DFT results

According to PET-OMat-S (machine-learned potential), CdAl4As4Te (R3m, no. 160) has a shear modulus (VRH average) of 31.02 GPa, a polycrystalline Young's modulus (Hill) of 79.20 GPa, a C11 of 106.3 GPa, a C12 of 36.86 GPa, a C13 of 30.84 GPa and a C33 of 122.7 GPa.